DFT results

Within DFT (PBE), the (010) surface of Al2PAs (Cm) (6.0 Å film) is found to have a theoretical smallest direct gap of 0.359 eV. A two-dimensional structure of Ge2CrMoTe6 was studied in DFT (PBE), where its electron affinity equals 4.80 eV. The (11-20) facet of HfZrCN (R3m) (6.5 Å film) was studied in DFT (PBEsol), where its surface energy equals 3.37 J/m². Within revPBE, the (110) surface of SnHfO4 (I41md) (7.3 Å film) is found to have an electron affinity of 5.01 eV. Within rev-vdW-DF2, In2GaAs3 (I-4m2) (remark: doubtful: it includes the strain energy of another functional's geometry) is found to have a formation energy of -0.19 eV per atom. Within DFT (PBE), B2 WMo is found to have a volume of 16.0 Å³ per atom. Within PET-OMat-S (machine-learned potential), EuGeN2 (P3m1) (remark: without LO-TO splitting) is found to have a highest zone-center phonon of 694 cm⁻¹. Within LAK, a substitutional O impurity at the N site in TaWN2 (P-6m2) (12.5% O) is found to have a density of states within about 0.4 eV of the Fermi level of 0.341 states/eV per atom.